Calculations on triclinic W4Sb2Se11 in P1, triclinic (element: Sb) with DFT (r2SCAN) yield a mean screening shift of the Sb 3d5/2 core level of 0.76 eV.